Computed values

- rhombohedral ZnIn4N4S (R3m, No. 160): DFT (r2SCAN) theoretical density 6.244 g cm⁻³, average nearest-neighbor distance ⟨dNN⟩ 2.139 Å, lattice constant a 3.576 Å, unit-cell parameter c 44.14 Å, N-site bond length averaged over the 4 nearest neighbours 2.159 Å
- RbAgInF6 (C2): DFT (r2SCAN) theoretical density 4.051 g cm⁻³, average nearest-neighbor distance ⟨dNN⟩ 2.166 Å, lattice constant a 5.984 Å, b-axis lattice constant 9.753 Å, β (conventional cell) 92.07 degrees, In-site bond length averaged over the 6 nearest neighbours 2.091 Å
- monoclinic Cd3Sn2ZnO6 (C2, No. 5): DFT-PBEsol theoretical density 6.071 g cm⁻³, average nearest-neighbor distance ⟨dNN⟩ 2.091 Å, lattice constant a 9.629 Å, b-axis lattice constant 6.808 Å, unit-cell parameter c 6.219 Å, β (conventional cell) 99.01 degrees
- orthorhombic Zr2HgN (Cmcm, No. 63): DFT (r2SCAN) theoretical density 9.790 g cm⁻³, average nearest-neighbor distance ⟨dNN⟩ 2.399 Å, lattice constant a 3.293 Å, b-axis lattice constant 17.89 Å, unit-cell parameter c 4.571 Å, Hg-site bond length averaged over the 2 nearest neighbours 2.825 Å